Computed values

magnesium iodate (No. 4) by r2SCAN+rVV10 -> crystal density 4.83 g/cm³, decomposition energy (negative if stable) -109 meV/atom, atomisation energy per atom 3.46 eV atom⁻¹
RbBiMgPdO6 (P312) by r2SCAN+rVV10 -> crystal density 5.06 g/cm³, decomposition energy (negative if stable) -4 meV/atom, atomisation energy per atom 4.12 eV atom⁻¹
corundum-type lutetium(III) sulfide by r2SCAN+rVV10 -> crystal density 6.33 g/cm³, decomposition energy (negative if stable) 14 meV/atom, atomisation energy per atom 6.00 eV atom⁻¹ [experiment: density = 6.26 g/cm³ (rhombohedral, 298 K)]
Th8Mo4O49P8 (No. 1) by r2SCAN+U -> crystal density 4.15 g/cm³, decomposition energy (negative if stable) 42 meV/atom
ZnAgF5 (No. 15) by r²SCAN -> crystal density 4.65 g/cm³, decomposition energy (negative if stable) 6 meV/atom, atomisation energy per atom 3.03 eV atom⁻¹
LiBiTe2 (P3m1) by rev-vdW-DF2 -> crystal density 6.04 g/cm³, decomposition energy (negative if stable) 28 meV/atom
TlCa3As (No. 65) by r²SCAN -> crystal density 4.66 g/cm³, decomposition energy (negative if stable) 81 meV/atom, atomisation energy per atom 3.09 eV atom⁻¹, DOS(EF) 0.35 per eV per atom
CuLi2Ge (No. 216) by PBE -> crystal density 4.69 g/cm³, decomposition energy (negative if stable) -32 meV/atom, atomisation energy per atom 2.94 eV atom⁻¹, DOS(EF) 0.26 per eV per atom
FePO4 (C2/c) by r2SCAN+U -> crystal density 3.13 g/cm³, decomposition energy (negative if stable) -22 meV/atom [experiment: FePO4 (α, P3121): density = 3.05 g/cm³ (298 K, average of five determinations, crystal structure)]
BiHf3N (No. 221) by PBE -> crystal density 13.47 g/cm³, atomisation energy per atom 5.85 eV atom⁻¹, DOS(EF) 1.74 per eV per atom
VTa2GeC (No. 63) by r²SCAN -> crystal density 11.98 g/cm³, atomisation energy per atom 6.98 eV atom⁻¹, DOS(EF) 0.507 per eV per atom
tetragonal cerium orthovanadate (No. 141) by r2SCAN+U -> crystal density 4.76 g/cm³, decomposition energy (negative if stable) -82 meV/atom [experiment: density = 4.8 g/cm³ (wakefieldite, zircon type, calculated from X-ray cell, natural mineral with small Pb content)]